Within RPBE ΔSCF on r2SCAN+rVV10 geometries, a surface Ni atom (bonded to 4 Si, and to Si of the adsorbate; level with the adsorbate-free surface's top heavy atom) beside reacted Si2H6 (split into H4Si2 (on Ni) and 2 × H (on Si)) on NiSi(010) (clean surface, Pnma indexing, b = shortest axis) (surface concentration Γ = 0.89 nm⁻²) (remark: its lab check passed, but had no case like this; the thin slab distorts; the surface is metastable, as it has a lower form; other products may be lower) is found to have a core-level Ni 2p3/2 binding-energy shift (relative to the substrate's own line) of -0.38 eV. Within ωB97M-V//ωB97X-D3(BJ), the O⁻ + AsCl⁺ ion-pair channel of gas-phase AsOCl under electron impact (remark: not checked against measurements) is found to have a thermochemical threshold energy at 0 K of 12.52 eV. Within scalar-relativistic Hartree-Fock, an isolated Xe⁰–W⁰ atom pair (collision treated classically, repulsive wall only, lowest state found, as a function of relative translational energy) (remark: not checked against measurements) is found to have a momentum-transfer cross section (at 100 eV) of 6.18 Å², a momentum-transfer cross section (at 300 eV) of 3.89 Å², a momentum-transfer cross section (at 1000 eV) of 2.18 Å² and a momentum-transfer cross section (at 3000 eV) of 1.22 Å². Within RPBE on rescaled r2SCAN geometries, the pair of off-center substitutional O atoms on Ni sites in nickel monoaluminide [Pm-3m, cubic] (CsCl prototype, supercell of 108 sites, solute-solute distance 4.14 Å, ideal site distance 4.96 Å, 1 shared host neighbour, 4 Al and 1 Ni adjacent to each O) (remark: not checked against measurements; may include binding to the vacancy beside O; the interaction reaches far, so further shells and periodic images may matter) is found to have a binding energy (positive if they attract) of 0.196 eV.